α-iron, (111) surface plane, 10.5 Å slab | DFT (PBEsol) | mean distance to the closest neighbouring atom 2.351 Å | film thickness (nucleus to nucleus) 9.412 Å
Ti2MoAl (Fm-3m, No. 225), (110) surface plane, 8.9 Å slab | DFT (PBEsol) | mean distance to the closest neighbouring atom 2.642 Å | film thickness (nucleus to nucleus) 6.652 Å | shortest interatomic distance 2.544 Å